gaseous Ta(O)Me2, name: dimethyloxotantalum
functional: binary-encounter-Bethe (BEB) theory on G0W0 levels//ωB97X-D3(BJ)
remark: not checked against measurements
total ionization cross section at an incident electron energy of 8 eV: 0.0303 Å²
total ionization cross section at an incident electron energy of 10 eV: 0.293 Å²
total ionization cross section at an incident electron energy of 12 eV: 0.852 Å²
total ionization cross section at an incident electron energy of 15 eV: 2.52 Å²
total ionization cross section at an incident electron energy of 20 eV: 5.70 Å²
total ionization cross section at an incident electron energy of 30 eV: 9.80 Å²

aqueous [CuBr2]⁻, linear, singlet
functional: B3LYP-D4/C-PCM with 12 explicit outer waters
mean Cu–Br bond distance: 2.305 angstrom
hydrogen-bond number N_HB (donor: solute, acceptor: outer waters): 0.00
number of H-bonds accepted by the solute from the outer waters: 5

carborundum in F-43m, #216, constant hydrostatic P = −2 GPa, tension ∥ [100], other σ_ij relaxed, σ and ε referenced to the state under P alone
functional: r²SCAN
d_min(Si–C) at peak stress (neighbor pairs of the unstrained lattice): 2.13 angstrom
max. Si-C interatomic distance at max. stress (zero-strain neighbor list): 2.13 angstrom

HfSiO4 in I41/amd, Bi on Hf's site, charge 0, spin 1/2, about D2d symmetry, nucleus: O with 1 Si at 1.63 Å, 1 Hf at 2.12 Å and 1 Bi at 2.35 Å, 2.35 Å from the atom with the most spin, mean of 4 alike
functional: PBEsol on HSE06 geometries
¹⁷O A_iso: -8.58 MHz
axial component of the ¹⁷O hyperfine tensor, (A∥ − A_iso)/2: -9.87 MHz
¹⁷O quadrupole coupling constant: 3.00 MHz
atomic spin population (Voronoi partitioning): 0.061 electrons

sinoite (disilicon dinitride oxide), (C_{N}–B_{Si}) defect complex, charge -1, spin 1/2, about C1 symmetry, nucleus: Si with 1 O at 1.63 Å and 3 N at 1.70 to 1.74 Å, 4.2 Å from the atom with the most spin
functional: HSE
remark: the isotropic part lacks core polarization
²⁹Si principal hyperfine coupling constant (smallest in magnitude): -7.15 MHz
²⁹Si principal hyperfine coupling constant (intermediate in magnitude): -7.27 MHz
²⁹Si A-tensor eigenvalue of greatest magnitude: -9.26 MHz

Sn cluster of 4 atoms on the Si(111) surface, each top Si site bearing a single CH3, lowest-energy isomer identified, without surface reaction
functional: rev-vdW-DF2
remark: the same calculation in r2SCAN+rVV10 missed its lab check
average adatom–adatom binding energy per atom of the cluster, isolated-adatom reference (positive = attractive): 2.04 eV
binding energy relative to separate adsorbed clusters of 2 and 2 atoms (positive if bound): 3.81 eV

bixbyite-phase In2O3(111) after hydroxylation, with 3.4 OH/nm² in bridging positions, C atom (in C2H5O; bonded to 2 H, O and C) of the adsorbed product of the step OH* + EtOH → OEt* + H2O, 0.56 nm⁻² coverage
functional: r2SCAN+rVV10
remark: the product may have lower forms
shortest C–H bond length: 1.10 angstrom
maximum C–H bond length: 1.11 angstrom
bond distance R(C–O): 1.40 angstrom
d(C–C): 1.52 angstrom
z coordinate relative to the highest non-hydrogen atom of the slab without adsorbate: 1.1 angstrom

α-Al2O3 in R-3c, Pd on Al's site, charge -2, spin 1/2, about C1 symmetry, nucleus: Al with 6 O at 1.82 to 2.07 Å, 2.8 Å from the atom with the most spin
functional: DD-PBE0 on HSE06 geometries
remark: the isotropic part lacks core polarization
isotropic ²⁷Al HFCC: -3.41 MHz
²⁷Al anisotropic hyperfine constant b (A∥ = a + 2b): 0.78 MHz

reaction Ti(N(CH3)2)3Cp(NH)* → Ti(N(CH3)2)3(Cp)* + NH* on N/Ti-terminated TiN(100)
functional: optB88-vdW//rev-vdW-DF2
remark: this method puts whole depositions too far uphill
ΔE_rxn (species adsorbed separately): 0.80 eV

cubic SrTiO3 in Pm-3m, Ce on Sr's site
functional: HSE
remark: not checked against measurements
ZPL of the conduction-band-to-defect transition (initial charge state +2): 1.95 eV
Franck–Condon relaxation energy on electron trapping by the +2 charge state: 1.17 eV
avg. phonon energy (e⁻ capture at q = +2): 59 meV
Huang–Rhys factor S (lower bound, electron capture, q = +2): 19.9
classical activation energy for non-radiative electron capture by a centre of charge +2: 0.13 eV
PL band maximum ħω_max for radiative capture of a CBM electron in charge state +2: 0.77 eV

IrCl(CO)3 adsorbed on Si-terminated IrSi(011) (axes b < a < c) precovered with 3.8 N(CH3)2 per nm², supercell area of 1.57 nm²
functional: RPBE//rev-vdW-DF2
remark: the same calculation in rev-vdW-DF2 missed its lab check on clean surfaces; it may split as it lands
ΔE_ads (negative for stable adsorption): 0.44 eV

zinc-blende InP in F-43m, In on P's site, net spin 3 μB at charge +1 and 2 μB at charge 0
functional: HSE
ΔQ (+1/0): 3.17 amu^½ Å
largest atomic displacement between the +1 and 0 charge states: 0.12 angstrom

BiSbTe3 in P2/m, Ba on Bi's site, an ordered alloy
functional: DD-RSH-CAM
closest barium–tellurium distance, charge state -1: 3.32 angstrom
displacement of Ba from the lattice site in charge state -1: 0.10 angstrom

Ruddlesden-Popper Ba4Hf3O10, (001) film at +2% biaxial strain, space group Cmce
functional: GGA-PBEsol
remark: not checked against measurements; functionals give different space groups
minimum Γ-point optical phonon wavenumber (34-atom cell, without LO/TO splitting): 37 cm-1
highest long-wavelength optical phonon frequency (34-atom cell, no longitudinal-transverse splitting): 773 cm-1

a-InZnO (In:Zn = 1:3), Zn atom (bonded to 4 O at 1.95 to 2.04 Å), pristine structure from quench run 5
functional: HSE06 on r2SCAN geometries
remark: such values missed their lab check; a learned potential made the glass
⁶⁷Zn quadrupolar coupling constant C_Q: 17.7 MHz

bare Al(111), band of the bend of CH bonded to two C and Ru (mixed with the bend of CH bonded to two C; the 3rd highest in wavenumber of 6 such; 3 modes per cell) at the reacting site after the step RuCp2 → Ru(C5H5)* + C5H5*, 1.1 nm² cell
functional: rev-vdW-DF2
remark: such values missed their lab check in r2SCAN+rVV10; the product may have lower forms
ω_harm (intensity-weighted mean): 1036 cm-1